perovskite SrTiO3 with 6 Sr replaced by La and 6 Ti by Al in a supercell of 8 formula units (one quasi-random cell, stress-free, space group Ama2) was studied in DD-PBE0 on r²SCAN+rVV10 geometries (remark: not checked against measurements), where its calculated band-gap energy equals 4.58 eV.

Within PBEsol, antipolar orthorhombic (Pbca) Hf0.5Zr0.5O2 with Si on 6.25% of the cation sites (clamped to the polar phase's (111) plane at +3% biaxial strain, in its own lowest orientation, one quasi-random Hf15Zr15Si2O64 cell) (remark: not checked against measurements) is found to have a calculated band-gap energy (counting any defect levels) of 3.52 eV.

Within HSE06 on r²SCAN+rVV10 geometries, perovskite-phase SrTiO3 with Ba occupying 4 of the Sr sites in 8 formula units (one quasi-random cell, stress-free, space group Cc) (remark: not checked against measurements) is found to have a calculated band-gap energy of 3.60 eV.

t-phase (P42/nmc) Hf0.5Zr0.5O2 with La and Gd dopants on 3.12% and 3.12% of the cation sites and compensating vacancies on 1.56% of the O sublattice (fully relaxed, single Hf15Zr15LaGdO63 SQS) was studied in HSE06 (remark: not checked against measurements; the tetragonal cell is distorted, and is tetragonal only on average; 4f levels left out), where its calculated band-gap energy (counting any defect levels) equals 5.66 eV.